Simulation summary

formula & symmetry & case & functional & remark & result \\
\hline
Al$_{3}$B$_{3}$As$_{4}$Sb$_{2}$ & No. 156 & sulfur substituting for arsenic (site 2 of 4), 1 in 12 & r2SCAN meta-GGA & doubtful & total spin magnetic moment of the cell 0.269 Bohr magnetons; maximum site-projected spin moment 0.074 Bohr magnetons \\
Sc$_{2}$MnNiO$_{6}$ (scandium manganese nickel oxide) & No. 14 & neutral oxygen monovacancy (site 2 of 3), 40-atom cell & r2SCAN+rVV10 & not the ground state & total spin magnetic moment of the cell 20 Bohr magnetons; maximum site-projected spin moment 3.199 Bohr magnetons \\
HgAgSI & No. 51 & tellurium substituting for iodine (6-fold site), 1 in 8 & MS0 & - & total spin magnetic moment of the cell 0.997 Bohr magnetons; maximum site-projected spin moment 0.265 Bohr magnetons \\
Bi$_{4}$Sb$_{2}$Se$_{3}$Te$_{6}$ & No. 156 & neutral bismuth monovacancy (site 2 of 4), 45-atom cell & DD-RSH-CAM & doubtful & total spin magnetic moment of the cell 0.500 Bohr magnetons; maximum site-projected spin moment 0.067 Bohr magnetons \\
InBa$_{3}$S$_{4}$Cl & No. 140 & neutral barium monovacancy (10-fold site), 36-atom cell & TASK & - & total spin magnetic moment of the cell 2 Bohr magnetons; maximum site-projected spin moment 0.104 Bohr magnetons \\
Sr$_{2}$Bi$_{2}$O$_{5}$ (strontium bismuth oxide) & No. 62 & germanium substituting for bismuth (site 1 of 2), 1 in 8 & DFT (PBEsol) & - & total spin magnetic moment of the cell 1 Bohr magnetons; maximum site-projected spin moment 0.123 Bohr magnetons \\
La2NiGeO6 & C2/m & neutral Li interstitial, 30-atom cell & r2SCAN meta-GGA & not the ground state & total spin magnetic moment of the cell 5 Bohr magnetons; maximum site-projected spin moment 1.477 Bohr magnetons \\
Y$_{2}$I$_{3}$ (yttrium iodide) & No. 12 & neutral yttrium monovacancy (9-fold site), 30-atom cell & rVV10 & - & total spin magnetic moment of the cell 3 Bohr magnetons; maximum site-projected spin moment 0.492 Bohr magnetons \\
ThCs$_{2}$Br$_{5}$I & No. 107 & barium substituting for cesium, 1 in 8 & DFT (PBEsol) & - & total spin magnetic moment of the cell 1 Bohr magnetons; maximum site-projected spin moment 0.182 Bohr magnetons \\
sinoite (disilicon dinitride oxide) & - & vanadium substituting for silicon, 1 in 16 & DFT (PBEsol) & - & total spin magnetic moment of the cell 1 Bohr magnetons; maximum site-projected spin moment 0.741 Bohr magnetons \\
CaMn2As2 & P-3m1 & Si substituting for As, 1 in 12 & HSE06 hybrid DFT & doubtful & total spin magnetic moment of the cell 0.000 Bohr magnetons; maximum site-projected spin moment 4.320 Bohr magnetons \\
In2TiF6 & C2/m & S substituting for F (site 1 of 2), 1 in 18 & vdW-DF-C09 & doubtful & total spin magnetic moment of the cell 0.938 Bohr magnetons \\